First-principles data

According to DFT-HSE06, amorphous oxide of indium and tantalum, metal atomic ratio 5:1 (remark: a learned potential made the glass; not checked against measurements) has an average effective mass of electrons of 0.294 m₀.